## amorphous InGaZnO4, Zn atom (neighbours O at 1.87, 1.89 and 1.91 Å; nearest metal Ga at 2.98 Å; 2.7 Å from the defect) at an O vacancy (charge +2; the missing O was bonded to 1 In, 2 Ga and 1 Zn; nearest metals Ga at 2.2 Å, Ga at 2.2 Å, In at 2.3 Å, Zn at 2.7 Å and In at 3.3 Å)
HSE06 ΔSCF on r²SCAN geometries results
remark: not checked against measurements; a learned potential made the glass; without the cell's charged background, about 0.2 eV higher per unit of positive charge
Zn 2p chemical shift in binding energy, referenced to the average of all Zn sites in the defect-free film: 0.73 eV

## tetragonal (P42/nmc) HfO2 with Ca on 3.12% of the cation sites and compensating vacancies on 1.56% of the O sites, clamped to the polar phase's (111) plane at -2% biaxial strain, in its own lowest orientation, one quasi-random Hf31CaO63 cell
HSE06 on r²SCAN+rVV10 geometries results
remark: not checked against measurements; the tetragonal cell is distorted, and is tetragonal only on average
HOMO energy relative to the polar Pca2_1 film, anion-aligned: -0.14 eV
CBM relative to the polar Pca21 film's CBM, anion-aligned: 0.35 eV

## gas-phase dissociative ionization e⁻ + toluene → CH2Ph + H⁺ + 2 e⁻
PBE0-D3(BJ)//ωB97X-D3(BJ) results
thermochemical reaction threshold ΔE(0 K): 17.31 eV

## H_i defect in amorphous In-Ga-Zn oxide, cation ratio In:Ga:Zn = 1:3:2, 168-atom supercell, sample 4
HSE06 results
remark: a learned potential made the glass; not checked against measurements; the RPA puts such levels lower in energy
position of the (+1/-1) defect level below the bottom of the conduction band (energetically most favourable site for each charge, hydride centres only at -1): -0.61 eV
defect level +1/-1 below EC (positive = below the CBM), with each charge state at its minimum-energy site: -0.22 eV

## transition state of the gas-phase reaction HfCpCl3 + Si(OH)(OSiH3)3 → Hf(OSi(OSiH3)3)CpCl2 + HCl, singlet path; second reactant: a molecular model of a lone silanol; surface modeled: silica
ωB97X-D3(BJ) results
length of the breaking Hf–Cl bond: 2.84 Å
Hf-Cl Mayer bond order (breaking bond): 0.43
length of the breaking H–O bond: 1.43 Å
H-O Mayer bond order (breaking bond): 0.17
r(Hf–O) for the bond being formed: 2.05 Å
Mayer bond order (MBO) of the Hf–O bond being formed: 0.72

## unimolecular decomposition CFClBr⁻ → F⁻ + CClBr in vacuum
ωB97M-V//ωB97X-D3(BJ) results
remark: not checked against measurements
dissociation energy D_0: 3.07 eV

## (111) surface of aluminum carrying 0.9 Br per nm² on the terrace, etch step *AlBr2 + *Br → AlBr3(g) (the Al is an adatom, and takes Br from the terrace), surface area of 1.10 nm² per cell
transition-state theory on rev-vdW-DF2//r²SCAN+rVV10 results
remark: not checked against measurements; the products lie above the transition state
log10(k/s⁻¹) from the start of the reaction path at 600 °C: 12.3

## pristine Ru(0001), reaction HfCp(NMe2)3 → C11H22HfN3* + H* (by C-H scission; HfCp(NMe2)3 = (cyclopentadienyl)tris(dimethylamido)hafnium) at a full inhibitor layer of butylamine (bound by BuNH2 → C4H10N* + ½ H2; 2.5 per nm²), less one molecule per cell,, 1.57 nm² slab cell, gas phase at 10 Pa
transition-state theory on optB88-vdW//r²SCAN+rVV10 results
remark: not checked against measurements; an unconfirmed saddle; with estimated vibrations
Arrhenius Ea of the reaction from the adsorbed state at 250 °C: 0.67 eV
log10(k/s⁻¹) from the adsorbed state at 250 °C: 6.6
log10(k_rev/s⁻¹) at 250 °C: 7.0
lg of the reactive collision probability at the surface at 250 °C: 0.0